Computed values

| formula | space group | method | elastic tensor component C44 [GPa] | elastic tensor component C55 [GPa] | elastic tensor component C66 [GPa] | elastic tensor component C14 [GPa] | elastic tensor component C15 [GPa] | elastic tensor component C16 [GPa] |
|---|---|---|---|---|---|---|---|---|
| Yb(H₂SO₄)₂(HSO₄)₂ | #2 | r2SCAN+rVV10 | 10.4 | 13.2 | 18.4 | -0.1 | 2.8 | 4.3 |